First-principles data

1. gas-phase reaction Al2(N(CH3)2)6 → 2 Al(N(CH3)2)3: PBE0-D3(BJ) (remark: not checked against measurements) dissociation enthalpy ΔH_diss at 298 K 201.2 kJ mol⁻¹, entropy change on reaction at a temperature of 298 K and a pressure of 1 bar 207 J/(mol K)
2. an intermediate of the gas-phase reaction Zr(N(CH3)2)4 + cyclo[OSiH2OSiH2] → Zr(OSiH2OSiH2N(CH3)2)(N(CH3)2)3, singlet, with both the old and the new bonds; second reactant: a molecular model of a siloxane ring of two Si; surface modeled: silica: PW6B95-D3(BJ)//ωB97X-D3(BJ) (remark: not checked against measurements) enthalpy at 298 K with respect to the infinitely separated reactants -133.8 kJ mol⁻¹
3. gaseous RhOCl, name: chlorooxorhodium: B2GP-PLYP-D3(BJ)//ωB97X-D3(BJ) (remark: not checked against measurements) first vertical ionization energy 10.42 eV, adiabatic electron affinity EA_ad 2.86 eV, vertical detachment energy (VDE) of the anion 3.22 eV
4. ZnMe2 adsorbed on bare NiSi(010), in the setting Pnma, whose b is the shortest axis, coverage 0.89 per nm², reacted: split into ZnCH3 (on Ni and Si) and CH3 (on Si), 1 Zn-C bond opened: vdW-DF2 (remark: not checked against measurements; the thin slab distorts; the surface is metastable, as it has a lower form; other products may be lower) adsorption energy of the reacted state relative to the gas-phase molecule (negative if exothermic) -1.54 eV